compound & system & method & remark & average Se nearest-neighbor distance [Å] & magnitude of the Se off-centring from the lattice site [Å] & mean nearest-neighbour distance at the substitution site in the pristine host [Å] \\
\hline
cubic BN (F-43m) with Se on 6.25% of the N sites (5.3×10²¹ cm⁻³) & periodic array of neutral dopants, at the undoped r2SCAN lattice, site symmetry -43m & r²SCAN & not checked against measurements & 1.851 & 0.00 & 1.563 \\